Computed values

[r2SCAN meta-GGA] tetragonal Fe-Cu-Au compound Fe3Cu2Au3(104) [P4/mmm]: work function = 4.77 eV
[DFT (PBEsol)] Ni2Be3Si [P-3m1], (01-12) surface, no spin: work function = 5.04 eV
[r2SCAN meta-GGA] BaPt2Au [R-3m], (10-14) surface: work function = 3.53 eV
[r2SCAN meta-GGA] tetragonal Li-Pd-In compound Li2Pd5In2(100) [P4/mmm]: work function = 3.92 eV
[r2SCAN meta-GGA] cubic Sc-Hf-Au compound ScHfAu2(111) [Fm-3m]: work function = 3.08 eV
[r2SCAN meta-GGA] tetragonal NdCuSb2 (neodymium copper antimonide) [P4/nmm], (101) surface plane: work function = 4.40 eV
[r2SCAN meta-GGA] tetragonal InNb4O6 (indium niobium oxide) [P4/mmm], (001) surface plane: work function = 3.74 eV
[r2SCAN meta-GGA] orthorhombic TaNiGe (tantalum nickel germanide) [Pnma], (112) surface plane, ISPIN = 1: work function = 4.76 eV
[r2SCAN meta-GGA] TaNbC2 [P63/mmc], (10-10) surface: work function = 3.50 eV
[r2SCAN meta-GGA] anti-CdI2-type Ta2C(01-12): work function = 3.71 eV
[r2SCAN meta-GGA] omeiite (OsAs2) [Pnnm], (101) surface plane: work function = 4.97 eV
[r2SCAN+rVV10] TiTe3 [P21/m], (001) surface: work function = 4.83 eV
[r2SCAN meta-GGA] γ-Nb4N3 [I4/mmm], (100) surface: work function = 3.10 eV
[r2SCAN meta-GGA] Lu3HfPt4Sn4 [I-42m], (100) surface: work function = 4.13 eV
[r2SCAN meta-GGA] tetragonal Cu2SCl(001) [P-4m2]: work function = 6.27 eV
[r2SCAN meta-GGA] Cs2CrTe2 [Ibam], (010) surface: work function = 2.27 eV